Calculated properties

Task: estimate the DFT-PBEsol result for KO3 (P21) (remark: doubtful: differences from other cells or methods may come from unequal k-meshes, smearings or other settings).
Answer: lowest q = 0 optical phonon frequency ν_opt (minus sign if imaginary) -33.06 cm^-1

Q: What does r2SCAN+D3(BJ) give for bismuth oxide fluoride (P3m1) (remark: doubtful)?
A: The lattice parameter c is 4.242 angstrom.

Task: estimate the DFT-PBEsol result for calcium nickel nitride (P4₂/mmc).
Answer: lowest q = 0 optical phonon frequency ν_opt (minus sign if imaginary) 119.3 cm^-1

Task: estimate the SCAN result for BaCdAl₂Si (Imm2).
Answer: electronic density of states near the Fermi level (within about 0.2 eV) 0.231 states/eV per atom

Q: What does PET-OMAD-S (machine-learned potential) give for LaPtGa₃ (Fmm2)?
A: The average volume per atom is 19.5 Å3/atom.

Task: estimate the SevenNet-0 (machine-learned potential) result for Sr₅MgS₆ (C2/m) (remark: without LO-TO splitting).
Answer: ω_max(Γ) 255 cm^-1

Q: What does DFT-HSE06 give for KNaH4N2 (Pm) (remark: doubtful)?
A: The hole conductivity effective mass (directional harmonic mean) is 2.475 m_e.

Q: What does DFT-HSE06 give for Si4C3Ge (I-42m) (at 5 GPa)?
A: The average volume per atom is 12.1 Å3/atom.